Computed values

Au₄Ba₃Sn₄ [Immm, No. 71]
functional: DFT-r2SCAN
absorption of a small sphere in water (400 to 700 nm): 26 μm²/μm³
absorption of a small sphere in water (700 to 1350 nm): 6.7 μm²/μm³

Y4ScRu5 [P4/mmm]
functional: DFT-r2SCAN
absorption of a small sphere in water (400 to 700 nm): 19 μm²/μm³
absorption of a small sphere in water (700 to 1350 nm): 8.7 μm²/μm³

Cu₅Ir₅La₂ [Pmmm, No. 47]
functional: DFT-r2SCAN
absorption of a small sphere in water (400 to 700 nm): 15 μm²/μm³
absorption of a small sphere in water (700 to 1350 nm): 3.7 μm²/μm³

CuIn₂Te₄ [C2/m, No. 12]
functional: r2SCAN+rVV10
absorption of a small sphere in water (400 to 700 nm): 10 μm²/μm³
absorption of a small sphere in water (700 to 1350 nm): 6.9 μm²/μm³